Simulation summary

a single Sn adatom at a B step (with a triangular microfacet) of Ir(111) | RPBE | energy at the step's foot relative to the terrace -0.571 eV
lone Mo adatom at a step of Nb(110) whose edge runs along a close-packed row | GGA-PBEsol (remark: the adatom is metastable, as it's lower once it enters or rearranges the surface) | energy at the step's foot relative to the terrace -1.223 eV